Computed values

clean monoclinic HfO2(001) surface, surface Hf atom (bonded to 6 O, and to F of the adsorbate; 1.1 Å below the adsorbate-free surface's top heavy atom) beside reacted WF6 (split into F5OW (with O from the slab, on Hf) and F (on Hf)), at a coverage of 0.95/nm² by HSE06 ΔSCF on r²SCAN+rVV10 geometries (remark: its lab check passed, but had no case like this; the surface is metastable, as it has a lower form; its calibration, in a metal, may not carry over; other products may be lower; less sure for a transition metal in a compound) => Hf 4f7/2 XPS peak position on a binding-energy scale zeroed at the adsorbate-free surface's vacuum level and calibrated with one measured line 21.96 eV